First-principles data

At the DFT-r2SCAN level, B-type Y2O3 shows an average sound velocity vm of 3.95 km s⁻¹, a max. P-wave velocity VP over all directions of 7.51 km s⁻¹, a slowest speed of sound in any crystal direction of 2.67 km s⁻¹, a polycrystalline acoustic impedance of 36.7 MRayl and a Cahill–Watson–Pohl κL,min at T = 300 K of 1.12 W m-1 K-1.
According to DFT-r2SCAN, double perovskite Ba2ScTaO6 in Fm-3m has an average sound velocity vm of 4.22 km s⁻¹, a max. P-wave velocity VP over all directions of 6.52 km s⁻¹, a slowest speed of sound in any crystal direction of 3.80 km s⁻¹, a polycrystalline acoustic impedance of 46.1 MRayl and a Cahill–Watson–Pohl κL,min at T = 300 K of 1.14 W m-1 K-1.
At the DFT-PBEsol level, the lithium scandium niobium carbide Li3Sc3Nb2C4 in P-3m1 (remark: metallic, and in good metals electrons carry most of the heat) shows an average sound velocity vm of 2.56 km s⁻¹, a max. P-wave velocity VP over all directions of 8.22 km s⁻¹, a slowest speed of sound in any crystal direction of 1.38 km s⁻¹, a polycrystalline acoustic impedance of 19.0 MRayl and a Cahill–Watson–Pohl κL,min at T = 300 K of 0.92 W m-1 K-1.
At the DFT-r2SCAN level, TlSe-type TlInS2 shows an average sound velocity vm of 1.57 km s⁻¹, a max. P-wave velocity VP over all directions of 4.05 km s⁻¹, a slowest speed of sound in any crystal direction of 1.18 km s⁻¹, a polycrystalline acoustic impedance of 16.6 MRayl and a Cahill–Watson–Pohl κL,min at T = 300 K of 0.35 W m-1 K-1.
At the r2SCAN+rVV10 level, the sodium silver indium telluride NaAgIn2Te4 in I-4 shows an average sound velocity vm of 1.39 km s⁻¹, a max. P-wave velocity VP over all directions of 3.06 km s⁻¹, a slowest speed of sound in any crystal direction of 0.98 km s⁻¹, a polycrystalline acoustic impedance of 15.0 MRayl and a Cahill–Watson–Pohl κL,min at T = 300 K of 0.27 W m-1 K-1.
At the DFT-PBE level, YCo4P3 in P4/mmm (remark: metallic, and in good metals electrons carry most of the heat) shows an average sound velocity vm of 4.28 km s⁻¹, a max. P-wave velocity VP over all directions of 7.08 km s⁻¹, a slowest speed of sound in any crystal direction of 3.51 km s⁻¹, a polycrystalline acoustic impedance of 45.2 MRayl and a Cahill–Watson–Pohl κL,min at T = 300 K of 1.20 W m-1 K-1.
According to DFT-r2SCAN, Th2Pt5In4 in R3m (remark: metallic, and in good metals electrons carry most of the heat) has an average sound velocity vm of 1.92 km s⁻¹, a max. P-wave velocity VP over all directions of 3.77 km s⁻¹, a slowest speed of sound in any crystal direction of 1.64 km s⁻¹, a polycrystalline acoustic impedance of 48.9 MRayl and a Cahill–Watson–Pohl κL,min at T = 300 K of 0.49 W m-1 K-1.
At the r2SCAN+rVV10 level, Li2GeTeO6 in R3 shows an average sound velocity vm of 2.95 km s⁻¹, a max. P-wave velocity VP over all directions of 7.56 km s⁻¹, a slowest speed of sound in any crystal direction of 1.66 km s⁻¹, a polycrystalline acoustic impedance of 28.2 MRayl and a Cahill–Watson–Pohl κL,min at T = 300 K of 1.16 W m-1 K-1.
According to r2SCAN+rVV10, SrP2O4F4 in C2/c has an average sound velocity vm of 3.35 km s⁻¹, a max. P-wave velocity VP over all directions of 7.41 km s⁻¹, a slowest speed of sound in any crystal direction of 2.26 km s⁻¹, a polycrystalline acoustic impedance of 20.6 MRayl and a Cahill–Watson–Pohl κL,min at T = 300 K of 1.09 W m-1 K-1.
At the DFT-PBE level, Ca2EuPt3P3 in P-62m (remark: metallic, and in good metals electrons carry most of the heat) shows an average sound velocity vm of 2.35 km s⁻¹, a max. P-wave velocity VP over all directions of 4.80 km s⁻¹, a slowest speed of sound in any crystal direction of 2.03 km s⁻¹, a polycrystalline acoustic impedance of 34.1 MRayl and a Cahill–Watson–Pohl κL,min at T = 300 K of 0.59 W m-1 K-1.
At the r2SCAN+rVV10 level, KOH·2H2O in P4mm shows an average sound velocity vm of 2.94 km s⁻¹, a max. P-wave velocity VP over all directions of 6.11 km s⁻¹, a slowest speed of sound in any crystal direction of 2.21 km s⁻¹, a polycrystalline acoustic impedance of 9.6 MRayl and a Cahill–Watson–Pohl κL,min at T = 300 K of 1.19 W m-1 K-1.
At the r2SCAN+rVV10 level, CuGaSiSe4 in I-4 shows an average sound velocity vm of 2.74 km s⁻¹, a max. P-wave velocity VP over all directions of 4.62 km s⁻¹, a slowest speed of sound in any crystal direction of 1.98 km s⁻¹, a polycrystalline acoustic impedance of 21.8 MRayl and a Cahill–Watson–Pohl κL,min at T = 300 K of 0.61 W m-1 K-1.
At the DFT-r2SCAN level, the lithium gallium hydride LiGaH4 in I4_1/amd shows an average sound velocity vm of 2.43 km s⁻¹, a max. P-wave velocity VP over all directions of 5.26 km s⁻¹, a slowest speed of sound in any crystal direction of 1.53 km s⁻¹, a polycrystalline acoustic impedance of 8.6 MRayl and a Cahill–Watson–Pohl κL,min at T = 300 K of 0.91 W m-1 K-1.
At the DFT-r2SCAN level, the zirconium nickel ruthenium boride ZrNiRu2B2 in Cmmm (remark: metallic, and in good metals electrons carry most of the heat) shows an average sound velocity vm of 4.27 km s⁻¹, a max. P-wave velocity VP over all directions of 7.22 km s⁻¹, a slowest speed of sound in any crystal direction of 3.39 km s⁻¹, a polycrystalline acoustic impedance of 61.1 MRayl and a Cahill–Watson–Pohl κL,min at T = 300 K of 1.26 W m-1 K-1.
According to DFT-r2SCAN, the zinc gold fluoride ZnAuF5 in P-1 has an average sound velocity vm of 1.86 km s⁻¹, a max. P-wave velocity VP over all directions of 4.85 km s⁻¹, a slowest speed of sound in any crystal direction of 1.03 km s⁻¹, a polycrystalline acoustic impedance of 20.0 MRayl and a Cahill–Watson–Pohl κL,min at T = 300 K of 0.63 W m-1 K-1.
At the r2SCAN+rVV10 level, rhombohedral perovskite CsGeI3 shows an average sound velocity vm of 1.53 km s⁻¹, a max. P-wave velocity VP over all directions of 2.60 km s⁻¹, a slowest speed of sound in any crystal direction of 1.25 km s⁻¹, a polycrystalline acoustic impedance of 11.0 MRayl and a Cahill–Watson–Pohl κL,min at T = 300 K of 0.23 W m-1 K-1.
According to DFT-r2SCAN, AgScTi2Te6 in P-31m (remark: metallic, and in good metals electrons carry most of the heat) has an average sound velocity vm of 1.91 km s⁻¹, a max. P-wave velocity VP over all directions of 3.64 km s⁻¹, a slowest speed of sound in any crystal direction of 1.43 km s⁻¹, a polycrystalline acoustic impedance of 19.5 MRayl and a Cahill–Watson–Pohl κL,min at T = 300 K of 0.39 W m-1 K-1.
At the DFT-r2SCAN level, calcite-type AlBO3 shows an average sound velocity vm of 7.14 km s⁻¹, a max. P-wave velocity VP over all directions of 12.24 km s⁻¹, a slowest speed of sound in any crystal direction of 5.60 km s⁻¹, a polycrystalline acoustic impedance of 39.4 MRayl and a Cahill–Watson–Pohl κL,min at T = 300 K of 1.85 W m-1 K-1.
At the DFT-r2SCAN level, Eu4Be3Ge3F2 in R3m (remark: metallic, and in good metals electrons carry most of the heat) shows an average sound velocity vm of 3.16 km s⁻¹, a max. P-wave velocity VP over all directions of 4.81 km s⁻¹, a slowest speed of sound in any crystal direction of 2.76 km s⁻¹, a polycrystalline acoustic impedance of 29.6 MRayl and a Cahill–Watson–Pohl κL,min at T = 300 K of 0.74 W m-1 K-1.
According to r2SCAN+rVV10, the silver gold sulfide Ag3Au5S4 in P-1 has an average sound velocity vm of 1.00 km s⁻¹, a max. P-wave velocity VP over all directions of 2.61 km s⁻¹, a slowest speed of sound in any crystal direction of 0.60 km s⁻¹, a polycrystalline acoustic impedance of 19.7 MRayl and a Cahill–Watson–Pohl κL,min at T = 300 K of 0.28 W m-1 K-1.